First-principles data

- clean Ru(0001), Cl atom (bonded to Ga, and to Ru of the surface; one of 3 alike) of intact adsorbed GaCl3, θ = 0.99 nm⁻²: r2SCAN+rVV10 (remark: at best metastable, as a reacted form is lower) bond length Cl-Ga 2.25 Å, bond length Cl-Ru (to the surface) 2.63 Å, height above the adsorbate-free surface's top heavy atom 2.6 Å